DFT results

In4 Mg1 Pt1 in I4/mcm, no. 140, (100) surface, 10.3 Å film by vdW-DF2 -> workfunction 4.26 eV
V3Mo in Fm-3m, (110) surface, 8.5 Å film by WC (remark: doubtful: it includes the strain energy of another functional's geometry) -> specific surface energy 2.86 J m-2